First-principles data

| compound | space group | method | magnetic moment [μB per atom] |
|---|---|---|---|
| Li7AsN4 | P-43m | r²SCAN | 0.00 |